First-principles data

1. Sc2NS (P63/mmc): DFT (PBEsol) bulk modulus K 152 GPa
2. RhKSe2 (R3m, no. 160): SevenNet-l3i5 (machine-learned potential) bulk modulus K 54 GPa